Computed values

GaN, antisite N on the Ga sublattice, charge -2, spin 1, about C1 symmetry, nucleus: Ga with 4 N at 1.93 to 1.96 Å, 5.55 Å from the atom with the most spin; HSE06 (remark: the state is in doubt; the ground state is unsure; the isotropic part lacks core polarization); A_iso(⁶⁹Ga) 7.92 MHz; anisotropic part (A∥ − a_iso)/2 of the ⁶⁹Ga hyperfine interaction 0.56 MHz
monoclinic Ga2O3, Si atom occupying a Ga lattice site neighboring a Mg atom occupying a Ga lattice site, charge +1, spin 1/2, on the Ga site with 4 O at a mean 1.84 Å and the Ga site with 6 O at a mean 2.00 Å, about C1 symmetry, nucleus: Ga with 4 O at 1.82 to 1.86 Å, 3.27 Å from the atom with the most spin; PBEsol on HSE06 geometries (remark: the isotropic part lacks core polarization); A_iso(⁶⁹Ga) -8.90 MHz; anisotropic part (A∥ − a_iso)/2 of the ⁶⁹Ga hyperfine interaction 0.34 MHz
GaAs, W interstitial, charge +1, spin 1/2, about C3v symmetry, nucleus: Ga with 4 As at 2.37 to 2.48 Å and 1 W at 2.74 Å, 2.74 Å from the atom with the most spin; HSE06 (remark: the isotropic part lacks core polarization); A_iso(⁶⁹Ga) -121 MHz; anisotropic part (A∥ − a_iso)/2 of the ⁶⁹Ga hyperfine interaction 2.34 MHz